Formula & Space group & System & Theory & Result \\
\hline
VCu$_{3}$SeS$_{3}$ & No. 160 & +0.75% (0001) biaxial strain & DFT (PBEsol) & elastic strain energy 0.385 meV per atom; avg. in-plane stress (+ = tension) 0.563 GPa \\
HgCs$_{2}$O$_{2}$ & No. 139 & (001) in-plane biaxial strain of +2%, no out-of-plane cell relaxation & DFT (PBEsol) & elastic strain energy 2.997 meV per atom; avg. in-plane stress (+ = tension) 0.793 GPa \\
AlInN$_{2}$ & No. 8 & (100) in-plane biaxial strain of +2.4%, no out-of-plane cell relaxation & PET-OMAD-S (machine-learned potential) & elastic strain energy 17.03 meV per atom; avg. in-plane stress (+ = tension) 8.422 GPa \\
SiO2 & P6222 & +4.5% uniaxial strain along [1-100] & DFT (PBEsol) & elastic strain energy 10.57 meV per atom; σ (uniaxial, tension positive) 5.705 GPa \\